Computed values

Compound  Functional  Remark  Penetration barrier relative to the physisorption minimum [eV]
one HF molecule on free-standing graphene with a six-atom hole (one ring) whose 6 rim atoms are replaced by O  RPBE-D3(0) on r2SCAN+rVV10 geometries  r2SCAN+rVV10 missed its lab check on the few such cases measured; partly strain, at r2SCAN+rVV10's lattice constant  0.234
one Ne atom on free-standing monolayer h-BN with a triangular nine-atom hole (six B and three N) whose 9 rim atoms each carry one H  RPBE-D3(0) on r2SCAN+rVV10 geometries  r2SCAN+rVV10 missed its lab check on the few such cases measured; partly strain, at r2SCAN+rVV10's lattice constant  0.029